Computed values

Task: estimate the r²SCAN+rVV10 result for Ta2NiSe5 (space group Cmcm).
Answer: vertical distance between the top and bottom atoms of a layer 4.32 Å, strain ε of the layer when freed from the bulk 0.0 %, d_interlayer (bulk) 6.47 Å and shortest distance between atoms in adjacent layers 3.73 Å